crystal & system & method & remark & result \\
\hline
a-InGaZnO (In:Ga:Zn = 1:1:2) & Zn atom (bonded to 4 O; 2.83 Å from the defect) at an O vacancy holding one H (charge +1; as H on metal; the missing O was bonded to 1 In and 2 Zn; nearest metals Zn at 1.8 Å, In at 2.0 Å, Zn at 2.8 Å, Zn at 2.9 Å and Zn at 3.0 Å) & LAK on r²SCAN geometries & such values missed their lab check; a learned potential made the glass; the sign means little, as η is near 1 & C_Q (e²qQ/h) of ⁶⁷Zn -33.8 MHz \\
In-Zn-O in the amorphous phase (In:Zn at. ratio 1:2) & Zn atom (bonded to 4 O; 3.87 Å from the defect) at interstitial H (charge -1; as a hydroxyl; nearest metals Zn at 2.4 Å, In at 2.4 Å, In at 2.8 Å, Zn at 3.0 Å and In at 3.0 Å) & r2SCAN & such values missed their lab check; a learned potential made the glass; it may ionize in a larger cell; metals trap two of the electrons, and in HSE06 such forms are almost never as stable as charge +1 & C_Q (e²qQ/h) of ⁶⁷Zn 14.0 MHz; η_Q 0.87 \\
amorphous InGaZnO4 generated with a cooling rate of 270 K/ps & Zn atom (bonded to 4 O; to 5 O without the defect; 2.59 Å from the defect) at an O vacancy (charge 0; the missing O was bonded to 1 In, 2 Ga and 1 Zn; nearest metals In at 1.2 Å, Ga at 1.7 Å, Ga at 2.3 Å, Zn at 2.6 Å and In at 3.6 Å) & HSE06 on r²SCAN geometries & such values missed their lab check; a learned potential made the glass & C_Q (e²qQ/h) of ⁶⁷Zn 19.8 MHz \\
a-InGaZnO (In:Ga:Zn = 5:1:6) & Zn atom (bonded to 4 O; 3.79 Å from the defect) at an O vacancy holding one H (charge -1; as H on metal; the missing O was bonded to 3 In; nearest metals In at 1.9 Å, In at 2.2 Å, In at 2.4 Å, In at 2.5 Å and Ga at 3.6 Å) & HSE06 on r²SCAN geometries & such values missed their lab check; a learned potential made the glass; it may ionize in a larger cell; metals trap two of the electrons, and in HSE06 such forms are almost never as stable as charge +1; includes a lasting rearrangement of the glass & C_Q (e²qQ/h) of ⁶⁷Zn -14.6 MHz \\
a-InGaZnO (In:Ga:Zn = 4:1:1) & Zn atom (bonded to 4 O; to 5 O without the defect; 2.53 Å from the defect) at an O vacancy (charge 0; the missing O was bonded to 1 In, 1 Ga and 2 Zn; nearest metals Ga at 1.6 Å, In at 1.7 Å, Zn at 2.4 Å, Zn at 2.5 Å and Zn at 3.5 Å) & LAK on r²SCAN geometries & such values missed their lab check; a learned potential made the glass; the sign means little, as η is near 1 & C_Q (e²qQ/h) of ⁶⁷Zn -13.6 MHz \\
In-Zn-O in the amorphous phase (In:Zn at. ratio 1:3) & Zn atom (bonded to 4 O; 3.98 Å from the defect) at interstitial H (charge -1; as H on metal; nearest metals Zn at 1.7 Å, Zn at 1.8 Å, Zn at 2.5 Å, Zn at 2.6 Å and Zn at 3.0 Å) & LAK on r²SCAN geometries & such values missed their lab check; a learned potential made the glass; usually not the lowest form at this charge; includes a lasting rearrangement of the glass & C_Q (e²qQ/h) of ⁶⁷Zn -26.0 MHz \\
a-InGaZnO (In:Ga:Zn = 1:3:2) & Zn atom (bonded to 4 O; 3.82 Å from the defect) at an O vacancy holding two H (charge 0; as two H on metals; the missing O was bonded to 2 In and 1 Ga; nearest metals In at 1.8 Å, Ga at 1.8 Å, In at 2.3 Å, Ga at 3.1 Å and Ga at 3.2 Å) & LAK on r²SCAN geometries & such values missed their lab check; a learned potential made the glass & C_Q (e²qQ/h) of ⁶⁷Zn 22.3 MHz \\
amorphous In-Ga-Zn oxide (In:Ga:Zn = 3:1:2) & Zn atom (bonded to 5 O at 1.98 to 2.23 Å), defect-free, quenched sample 3 & r2SCAN & such values missed their lab check; a learned potential made the glass & C_Q (e²qQ/h) of ⁶⁷Zn 13.0 MHz; η_Q 0.67 \\
amorphous Ga-Zn oxide (Ga:Zn = 2:1) & Zn atom (bonded to 4 O; 3.38 Å from the defect) at an O vacancy (charge 0; the missing O was bonded to 3 Ga; nearest metals Ga at 1.4 Å, Ga at 1.6 Å, Ga at 2.3 Å, Ga at 3.4 Å and Zn at 3.4 Å) & LAK on r²SCAN geometries & such values missed their lab check; a learned potential made the glass & C_Q (e²qQ/h) of ⁶⁷Zn -15.9 MHz \\
a-InGaZnO (In:Ga:Zn = 1:1:4) & Zn atom (bonded to 4 O at 1.96 to 2.06 Å), pristine, quenched model 4 & HSE06 on r²SCAN geometries & such values missed their lab check; a learned potential made the glass & C_Q (e²qQ/h) of ⁶⁷Zn 23.4 MHz \\
In-Zn-O in the amorphous phase (In:Zn at. ratio 2:1) & Zn atom (bonded to 4 O at 1.88 to 2.08 Å), pristine, quenched model 2 & HSE06 on r²SCAN geometries & such values missed their lab check; a learned potential made the glass & C_Q (e²qQ/h) of ⁶⁷Zn 32.5 MHz \\
In-Zn-O in the amorphous phase (In:Zn at. ratio 1:1) & Zn atom (bonded to 4 O at 1.92 to 2.05 Å) (the higher in coupling of 2 such), pristine, quenched model 2 & r2SCAN & such values missed their lab check; a learned potential made the glass & C_Q (e²qQ/h) of ⁶⁷Zn 23.7 MHz; η_Q 0.58 \\